Simulation summary

r2SCAN run on PdBeSi (F-43m, No. 216) finished: magnetic moment = 0.00 μ_B/atom
r2SCAN run on KNb(BO3)2 (R-3, No. 148) finished: magnetic moment = 0.00 μ_B/atom
r2SCAN run on Li3WO4 (P-1) finished: magnetic moment = 0.00 μ_B/atom
HSE06 run on chalcopyrite copper aluminium diselenide finished: magnetic moment = 0.00 μ_B/atom
r2SCAN run on Ca2MgWO6 (calcium magnesium tungstate) (R3, No. 146) finished: magnetic moment = 0.00 μ_B/atom
r2SCAN+rVV10 run on Be2Os(CN)6 (P1, No. 1) finished: magnetic moment = 0.00 μ_B/atom
r2SCAN run on YIr2Be2 (I4/mmm, No. 139) finished: magnetic moment = 0.00 μ_B/atom
r2SCAN+rVV10 run on K2CuBi (Amm2, No. 38) finished: magnetic moment = 0.00 μ_B/atom
r2SCAN run on Ba2O(O2) (P4mm, No. 99) finished: magnetic moment = 0.00 μ_B/atom
r2SCAN run on ZrRuSb (F-43m, No. 216) finished: magnetic moment = 0.00 μ_B/atom
HSE06 run on AgPtO3 (Cmmm) finished: magnetic moment = 0.00 μ_B/atom
r2SCAN+rVV10 run on PrRh3B2 (P6/mmm, No. 191) (remark: 4f moments left out) finished: magnetic moment = 0.00 μ_B/atom
PBEsol run on Zr3ZnC (Pm-3m, No. 221) finished: magnetic moment = 0.00 μ_B/atom
r2SCAN run on AcHO (Pnma, No. 62) finished: magnetic moment = 0.00 μ_B/atom
r2SCAN run on YPdGe2 (Immm, No. 71) finished: magnetic moment = 0.00 μ_B/atom
r2SCAN run on La4O4SeS (P-3m1, No. 164) finished: magnetic moment = 0.00 μ_B/atom
r2SCAN+rVV10 run on Na2Li3Hg3 (P63/mcm, No. 193) finished: magnetic moment = 0.00 μ_B/atom
optB86b-vdW run on YBrF (R-3m, No. 166) finished: magnetic moment = 0.00 μ_B/atom
r2SCAN run on ScCo2Al (Fm-3m, No. 225) (remark: the magnetic order is undecided) finished: magnetic moment = 0.00 μ_B/atom
LDA run on Be2VO3F3 (C2, No. 5) finished: magnetic moment = 0.00 μ_B/atom
r2SCAN+rVV10 run on Pa2CS3 (Pccm) finished: magnetic moment = 0.00 μ_B/atom
r2SCAN+rVV10 run on TaNCl (Pmmn, No. 59) finished: magnetic moment = 0.00 μ_B/atom
r2SCAN run on BaSn2O3 (R-3m, No. 166) finished: magnetic moment = 0.00 μ_B/atom
HSE06 run on GeSeS (Cc, No. 9) finished: magnetic moment = 0.00 μ_B/atom